Calculated properties

[r2SCAN] Al3MnY2 in R-3m: volume per atom = 20.1 Å^3/atom
[HSE06] PtSiZn in Pnma: calculated E_gap = 0.00 eV